DFT results

- AuPtMg2Ba (space group I4mm, No. 107): r2SCAN volume 23.9 Å³/atom
- Sn4Ge4Se5Te3 (space group Pm, No. 6), nanosheet, 2 layers: MS1 (remark: doubtful) ionization energy 4.19 eV
- GaIrFe (space group P-62m, No. 189), point defect Ir_{Ga} (q = 0), 27-atom cell, from the pure elements: r2SCAN formation energy 0.97 eV
- GaIr2Ta(1 0 0) surface (space group I4/mmm, No. 139), 8.0 Å film: r2SCAN surface energy 2.71 J/m2
- Sr6PdZn (space group P-31c), Ni substituting for Pd, 1 in 4: r2SCAN lattice constant a 7.596 Å, lattice constant c 14.53 Å, mean distance from the doped site to its 6 nearest neighbours 2.974 Å, change in volume per atom -0.606 %
- BSe (space group P-3m1, No. 164), nanosheet, 3 layers: r2SCAN+D3(BJ) hole mass (harmonic mean over directions) 3.876 m_e
- Zn3Sr (space group R-3m, No. 166): MACE-MPA-0 (machine-learned potential) elastic constant C44 16.82 GPa, Poisson's ratio (Hill average) 0.273, longitudinal speed of sound in a polycrystal 3.740 km/s, transverse speed of sound in a polycrystal 2.090 km/s, elastic Debye temperature 241.8 K
- Pt3Ni (space group R-3m), (11-20) surface, 5.4 Å film: r2SCAN calculated band gap 0.00 eV